Task: estimate the HSE06 on r2SCAN geometries result for an In atom (bonded to 5 O; 3.90 Å from the defect) at interstitial H (charge +1; as a hydroxyl; nearest metals Zn at 2.5 Å, In at 2.8 Å, In at 2.8 Å, Ga at 3.0 Å and In at 3.1 Å) in amorphous InGaZnO₄ generated with a cooling rate of 270 K/ps (remark: such values missed their lab check, which had only other elements; a learned potential made the glass).
Answer: ¹¹⁵In quadrupolar coupling constant C_Q -231 MHz